PET-OMAD-S (machine-learned potential) run on AlAg2 [P-62m, no. 189] finished: volume = 16 Å3/atom
r2SCAN+D3(BJ)-ATM run on Ga2Cu2ScY [P-3m1, no. 164], at 9 GPa finished: volume = 16 Å3/atom
EAM (force field) run on WPd3Cu2 [P4/mmm] (remark: doubtful: it relaxed to a cell whose proportions differ from the given one's by over 8%) finished: lowest q = 0 optical phonon frequency ν_opt (minus sign if imaginary) = 60.69 cm^-1
r2SCAN run on Au2BaO4 [I41/a, no. 88], +1.2% uniaxial strain along [001] finished: calculated band-gap energy = 1.8 eV
r2SCAN run on Sr2MgAlIn2 [Cm] finished: average distance from In to its 10 nearest neighbors = 3.335 angstrom, average distance from Al to its 10 nearest neighbors = 3.299 angstrom
LAK run on Sb3Al2PAs4 [R3m, no. 160] finished: average DOS within approximately ±0.2 eV of the Fermi level = 0.325 states/eV per atom
DD-r2SCANH run on Bi4Ir4SeS3 [R3, no. 146] finished: calculated band-gap energy = 1.1 eV
vdW-DF-C09 run on Al3NPAs [Imm2, no. 44] finished: electron band mass = 0.15 m₀
PBEsol run on PbGe12Si3 [P3m1, no. 156] (remark: without LO-TO splitting) finished: highest phonon wavenumber at q = 0 (without LO–TO splitting) = 386 cm^-1
PBEsol run on Al2Ni3AgHf2 [P-4m2, no. 115] finished: calculated band-gap energy = 0.0 eV
PBEsol run on Sc3Sb2S [P-3m1] finished: in-plane ρλ product = 18.59 10⁻¹⁶ Ω m², ρλ along the c-axis = 49.68 10⁻¹⁶ Ω m², Poisson's ratio (Hill) = 0.262, polycrystalline longitudinal sound velocity = 5.221 km/s, transverse sound velocity v_t of the polycrystalline aggregate = 2.963 km/s, θ_D from the mean sound velocity = 351.3 K
PBEsol run on Al2GaInN4 [I-4, no. 82] finished: volume = 12 Å3/atom
r2SCAN run on LiCsH2 [R3m, no. 160] finished: heat of formation = -0.1 eV per atom
HSE06 run on Ag2CuSbTe4 [Cmmm, no. 65] finished: calculated band-gap energy = 0.0 eV
PET-OMAD-S (machine-learned potential) run on Ga2AsSb [P3m1, no. 156], at 6 GPa finished: volume = 23 Å3/atom
PET-OMAD-S (machine-learned potential) run on Cd5STe4 [I-4m2, no. 119] finished: direction-averaged lattice contribution to the thermal conductivity at room temperature = 3.742 W/m·K, κ_L perpendicular to c at room temperature = 4.186 W/m·K, average κ_L at room temperature (isotopically pure) = 3.788 W/m·K